DFT results

According to PBEsol+DMFT, CoTi2S4 (C2/m) (at 4 GPa) has a largest persistent d-electron local moment in the paramagnet of 0.711 μB, an instantaneous d-shell moment (maximum over sites) of 1.531 μB and a quasiparticle mass renormalization of 1.901. At the PBEsol+DMFT level, orthorhombic SrPdPt2O6 (Cmmm) shows a largest persistent d-electron local moment in the paramagnet of 0.007 μB and an instantaneous d-shell moment (maximum over sites) of 0.848 μB. At the PBEsol+DMFT level, monoclinic TaTiW4 (C2/m) (-0.8% uniaxial strain along [010]) shows a largest persistent d-electron local moment in the paramagnet of 0.098 μB, an instantaneous d-shell moment (maximum over sites) of 1.586 μB and a quasiparticle mass renormalization of 1.029. According to PBEsol+DMFT, orthorhombic PtPdNi3 (Imm2) has a largest persistent d-electron local moment in the paramagnet of 0.469 μB, an instantaneous d-shell moment (maximum over sites) of 1.059 μB and a quasiparticle mass renormalization of 2.156. At the PBEsol+DMFT level, orthorhombic Ni3Co2 (Cmmm) (on the lattice of Rh3Co2) shows a largest persistent d-electron local moment in the paramagnet of 1.304 μB, an instantaneous d-shell moment (maximum over sites) of 1.786 μB and a quasiparticle mass renormalization of 3.296. At the PBEsol+DMFT level, rhombohedral Hf3CrN4 (R-3m) shows a largest persistent d-electron local moment in the paramagnet of 1.801 μB and an instantaneous d-shell moment (maximum over sites) of 2.360 μB. According to PBEsol+DMFT, monoclinic Rh2Co (C2/m) (-0.75% uniaxial strain along [010]) has a largest persistent d-electron local moment in the paramagnet of 0.939 μB, an instantaneous d-shell moment (maximum over sites) of 1.727 μB and a quasiparticle mass renormalization of 1.866. According to PBEsol+DMFT, Mn3Co4Ge (P4/mmm) has a largest persistent d-electron local moment in the paramagnet of 3.432 μB and an instantaneous d-shell moment (maximum over sites) of 3.618 μB. At the PBEsol+DMFT level, rhombohedral Cs3RhF6 (R-3) shows a largest persistent d-electron local moment in the paramagnet of 0.003 μB and an instantaneous d-shell moment (maximum over sites) of 0.792 μB. According to PBEsol+DMFT, tetragonal MnNiZn6 (I4/mmm) (at 3 GPa) has a largest persistent d-electron local moment in the paramagnet of 2.029 μB and an instantaneous d-shell moment (maximum over sites) of 2.616 μB. At the PBEsol+DMFT level, cubic Laves phase TiCr2 (-1.2% uniaxial strain along [111]) shows a largest persistent d-electron local moment in the paramagnet of 0.087 μB, an instantaneous d-shell moment (maximum over sites) of 1.984 μB and a quasiparticle mass renormalization of 1.220. At the PBEsol+DMFT level, rhombohedral BaCoZnAl (R3m) shows a largest persistent d-electron local moment in the paramagnet of 0.264 μB, an instantaneous d-shell moment (maximum over sites) of 1.351 μB and a quasiparticle mass renormalization of 1.327.